When the L12 Ga₃Lu(111) surface (12.2 Å film) is calculated with MACE-MPA-0 (machine-learned potential), the surface formation energy is 0.90 J/m².
When the (11-20) surface plane of AgInS₂ (silver indium sulfide) in P3m1, #156 (6.1 Å film) is calculated with LDA (remark: doubtful: it includes the strain energy of another functional's geometry), the surface formation energy is 0.40 J/m².
We ran PET-OMat-S (machine-learned potential) on the AlCuAg₂(11-20) surface in P3m1, #156 (5.7 Å film) and found that its surface formation energy is 0.97 J/m².
When the (10-10) surface of Pt2Al3 in P-3m1 (7.3 Å film) is calculated with PBEsol, the surface formation energy is 2.07 J/m².